titanium vanadium palladium silicide TiVPd₂Si₂ (No. 11), double counting: fixed, bands: pbesol, kelvin: 600 by PBEsol+DMFT at 600 K with a fixed double counting → magnetic ions' share of the states at the poorer edge of the gap by DMFT, taken as 0 if there is no gap or a wide band sets it 0.00 %
Ti-Mo-Fe compound TiMo₄Fe₃ (No. 166), double counting: fixed, kelvin: 600 by PBEsol+DMFT at 600 K with a fixed double counting, paramagnetic → paramagnet's gap by DMFT 0.0 eV, mass enhancement by DMFT 3.20, electronic heat capacity coefficient γ by DMFT, per formula unit 127.5 mJ/(mol K²), paramagnet's largest lasting local moment along one axis by DMFT 1.40 μB, largest instantaneous local moment along one axis by DMFT 2.12 μB
Cr2Bi3 (Pm) by r²SCAN+rVV10 → density 9.20 g/cm³, energy above competing phases 50 meV/atom, cohesive energy 2.98 eV/atom, states at Fermi level 0.19 per eV per atom
Mg₂SbI (No. 122) by r²SCAN+rVV10 → bulk modulus 27 GPa
bismuth molybdenum oxide Bi₂Mo₂O₇ (No. 9) by r²SCAN+U → calculated least direct gap 0.77 eV
Li4SrIn4Ge4 (P-3m1) by r2SCAN meta-GGA → calculated band gap 0.00 eV
manganese zirconium sulfide Mn₃ZrS₅ (No. 12) by r²SCAN+rVV10 → density 4.31 g/cm³, energy above competing phases 18 meV/atom, cohesive energy 4.84 eV/atom
scandium titanium nitride Sc₁₀Ti₁₃N₂₇ (No. 12) by r2SCAN meta-GGA → bulk modulus 205 GPa
SbI₂Cl (No. 4) by r²SCAN+rVV10 → volume 38.5 Å³ per atom
Tb-V compound Tb₃V (No. 62) by r2SCAN meta-GGA → density 7.74 g/cm³, energy above competing phases 149 meV/atom, states at Fermi level 0.58 per eV per atom
silver tin telluride Ag₃Sn₂Te₅ (No. 166) by r²SCAN+rVV10 → net moment 0.00 μB per atom
ZrMnOs (Imma) by r2SCAN meta-GGA → net moment 0.00 μB per atom
tin niobium telluride Sn₂NbTe₆ (No. 2) by r²SCAN+rVV10 → density 6.53 g/cm³, energy above competing phases 33 meV/atom, cohesive energy 3.50 eV/atom, states at Fermi level 0.08 per eV per atom
CaCo2AlSi2 (Pmm2) by the RPA on the volume (on r²SCAN's orbitals) → volume by the RPA 15.46 Å³ per atom
lanthanum nickel oxide La₂NiO₅ (No. 14) by r²SCAN+U → energy of formation -2.68 eV per atom
GaSi3N5 (P21) by r2SCAN meta-GGA → energy of formation -1.05 eV per atom
lanthanum nickel silicide LaNiSi (No. 187) by r2SCAN meta-GGA → net moment 0.00 μB per atom
Ac-Pt-Bi compound AcPtBi (No. 194) by r2SCAN meta-GGA → energy of formation -1.07 eV per atom
Fe-Pt compound FePt (No. 74) by r2SCAN meta-GGA → largest atomic moment 3.31 μB, magnetisation 1.48 T, size of the spin polarisation at Fermi level 50 %, lead of parallel spins over the best other order 44 meV per magnetic atom [measured: FePt (CuAuI type, P4/mmm): ordered moment 2.8 μB (for Fe, 300 K, ordered, moment parallel to c, neutron diffraction); FePt (L1_0, P4/mmm): saturation magnetisation 1.433 T]
Rb₁₀MnGa₃Al₆O₂₀(OH)₄ (No. 1) by r²SCAN+rVV10 → energy above competing phases 31 meV/atom
BiSbS₃ (No. 62), no spin by r²SCAN+rVV10 → energy of formation -0.38 eV per atom
palladium silver germanide Pd₃AgGe (No. 2) by r2SCAN meta-GGA → energy of formation -0.34 eV per atom
yttrium copper oxide YCu₃O₆ (No. 15) by PET-MAD, harmonic, on a structure that the potential relaxed and DFT didn't → lowest optical phonon at Γ (negative if imaginary) by a learned potential 83 cm⁻¹, highest phonon at Γ without the LO shift by a learned potential 707 cm⁻¹, lowest phonon among the waves that double the cell (negative if imaginary) by a learned potential 54 cm⁻¹, most imaginary phonon (negative, or 0 if there is none) by a learned potential 0 cm⁻¹, top of the phonon spectrum by a learned potential 707 cm⁻¹, mean phonon frequency by a learned potential 362 cm⁻¹
zirconium ruthenium oxide ZrRu₂O₆ (No. 14) by r2SCAN meta-GGA → largest atomic moment 0.95 μB, magnetisation 0.00 T, size of the spin polarisation at Fermi level 0.00 %, lead of parallel spins over the best other order -98 meV per magnetic atom